{"compound": "Mg4CdTe5", "space_group": "I-4", "method": "DFT (r2SCAN)", "E_form [eV/atom]": -1.0}
{"compound": "ZnInGaO4", "space_group": "Imma", "method": "DFT (r2SCAN)", "E_form [eV/atom]": -1.9}
{"compound": "NaYMgWO6", "space_group": "P2_1", "method": "DFT (r2SCAN)", "E_form [eV/atom]": -2.9}
{"compound": "BaSm2PtO5", "space_group": "P4/mbm", "method": "DFT (r2SCAN)", "E_form [eV/atom]": -2.9}
{"compound": "MgTe2O5", "space_group": "Pbcn", "method": "DFT (r2SCAN)", "E_form [eV/atom]": -1.6}
{"compound": "Y3Al4", "space_group": "Immm", "method": "DFT (PBEsol)", "E_form [eV/atom]": -0.5}
{"compound": "CuIn7Nb8F48", "space_group": "R-3", "method": "DFT (r2SCAN)", "E_form [eV/atom]": -3.0}
{"compound": "In3Se2S2", "space_group": "C2/m", "method": "r2SCAN+rVV10", "E_form [eV/atom]": -0.7}
{"compound": "Ca2PrPd3", "space_group": "Cmmm", "method": "r2SCAN+rVV10", "E_form [eV/atom]": -0.7}
{"compound": "TiNiZn2", "space_group": "F-43m", "method": "DFT (r2SCAN)", "E_form [eV/atom]": -0.3}
{"compound": "Cd5OS4", "space_group": "I-4m2", "method": "DFT (r2SCAN)", "E_form [eV/atom]": -0.9}
{"compound": "Lu2CCl2", "space_group": "R-3m", "method": "r2SCAN+rVV10", "E_form [eV/atom]": -1.9}